According to DFT-r2SCAN, Cd3SnS4 in I-42m has a density of 4.435 g/cm³, a mean distance to the nearest neighbour of 2.580 Å, a lattice constant a of 6.042 Å, a lattice constant c of 11.98 Å and a mean distance from the S site to its 4 nearest neighbours of 2.613 Å.
At the DFT-PBEsol level, MoRuIrO6 in P3m1 (+1% biaxial strain in the (0001) plane, other dimensions held) (remark: without LO-TO splitting) shows a highest zone-center phonon frequency of 589 cm⁻¹.
At the PET-OMat-S (machine-learned potential) level, AgAuAl2O4 in P-6m2 (+2% uniaxial strain along [0001]) shows a volume of 11.5 Å³ per atom.
At the DFT-r2SCAN level, hcp Fe in P63/mmc (+0.75% biaxial strain in the (11-20) plane) shows a strain normal to the (11-20) plane of -0.448 %.
At the HISS+SOC level, MgHfZn in P4/nmm shows a calculated band gap of 0.00 eV.
According to optB88-vdW, Zn2Al in I4/mmm (remark: without LO-TO splitting) has a highest zone-center phonon frequency of 312 cm⁻¹.
At the DFT-HSE06 level, RbAg2AuS2 in C2/m shows a calculated smallest direct gap of 2.980 eV.
According to N12, Cs2RbCdF6 in C2/m has a volume of 21.4 Å³ per atom.
At the DFT-PBEsol level, K2LaBiS4 in P2/m (remark: without LO-TO splitting) shows a highest zone-center phonon frequency of 255 cm⁻¹.
At the WC level, ordered Mg0.5Zn0.5I in P63/mmc (remark: doubtful: it includes the strain energy of another functional's geometry) shows a formation energy of -0.61 eV per atom.
At the OFR2 level, HfCuZn4 in P6/mmm (on the lattice of HfPdZn4) shows a density of states within about 0.2 eV of the Fermi level of 0.405 states/eV per atom.
According to r2SCAN+SOC, AgCuGa2Te3S in Cm (-1.5% biaxial strain in the (001) plane) has a volume of 26.1 Å³ per atom.
At the PBEsol+D3 level, MgAgInAl in Cm (on the lattice of MgAgInGa) shows a calculated band gap of 0.00 eV.
According to DFT-r2SCAN, CaZn2In in Fm-3m has a density of 5.854 g/cm³, a mean distance to the nearest neighbour of 2.974 Å, a lattice constant a of 6.869 Å and a mean distance from the Zn site to its 8 nearest neighbours of 2.974 Å.
At the DFT-PBEsol level, MgCN2 in R-3m (-1% biaxial strain in the (11-20) plane) shows a lowest optical phonon at the zone centre (negative if imaginary) of 258.8 cm⁻¹.
According to DFT-HSE06, ordered In0.6Al0.4P0.4Sb0.6 in R3m (+1.5% biaxial strain in the (0001) plane) has a calculated smallest direct gap of 0.318 eV.
At the DFT (LDA) level, CaAu2Al in P63/mmc shows a density of states within about 0.2 eV of the Fermi level of 0.382 states/eV per atom.
According to MACE-MPA-0 (machine-learned potential), ordered Ga0.5Al1.5NP in Pm (+1.5% uniaxial strain along [001]) has a volume of 15.1 Å³ per atom.
According to DFT-r2SCAN, ordered InAs0.25Sb0.75 in Amm2 has a lattice constant a of 4.560 Å, a lattice constant b of 9.125 Å, a lattice constant c of 12.89 Å, a density of 5.571 g/cm³ and a mean distance to the nearest neighbour of 2.748 Å.
At the optB88-vdW level, VTiGe4 in C2/m (remark: doubtful: it includes the strain energy of another functional's geometry) shows a formation energy of -0.13 eV per atom.
At the DFT-r2SCAN level, ordered Ti2Mg0.25Cd0.75 in C2/m shows a calculated band gap of 0.00 eV.
According to DFT-PBEsol, ZrGe2O6 in P-31m has a long-wavelength refractive index (mean over directions) of 2.162 and a birefringence (extraordinary less ordinary index) of 0.011.
At the DFT (LDA) level, HgPt3Al8 in Pm-3m (remark: without LO-TO splitting) shows a highest zone-center phonon frequency of 339 cm⁻¹.
At the TM level, LiCu2BiS4 in I-42m shows a density of states within about 0.4 eV of the Fermi level of 0.534 states/eV per atom.
According to DFT-HSE06, Zr4PdPt in P4/mmm has a bulk modulus of 137 GPa.
According to HSEsol, RbLaAu2Br6 in R3 has a calculated band gap of 1.07 eV.
According to DFT (LDA), VCr3B2 in Fmm2 (+1.6% uniaxial strain along [001]) has a density of states within about 0.2 eV of the Fermi level of 0.825 states/eV per atom, an energy relative to the unstrained cell of 3.312 meV/atom and a uniaxial stress, positive in tension of 7.185 GPa.
At the DFT-r2SCAN level, Heusler NbCo2Al (+1.6% biaxial strain in the (001) plane) shows a lowest optical phonon at the zone centre (negative if imaginary) of 213.4 cm⁻¹.
At the r2SCAN+D3(BJ)-ATM level, CdBi2HfO6 in R3 shows a mean electron effective mass of 0.83 electron masses.
According to PET-OMAD-S (machine-learned potential), Ti2Cr in Cmcm (at 4 GPa) has a volume of 14.1 Å³ per atom.
At the PET-OMat-S+D3(BJ) (machine-learned potential) level, Al2Te5 in Cc (on the lattice of In2Te5) (remark: doubtful; without LO-TO splitting) shows a highest zone-center phonon frequency of 362 cm⁻¹.
At the DFT-HSE06 level, ScTiPtGa in P4mm (remark: without LO-TO splitting) shows a highest zone-center phonon frequency of 260 cm⁻¹.